Formula; Space group; System; Method; Curie-Weiss temperature by the fit to orders in HSE06 [K]
Cu5O2(AsO4)2; P-1, No. 2; transition: Néel; HSE06 fit to orders; -14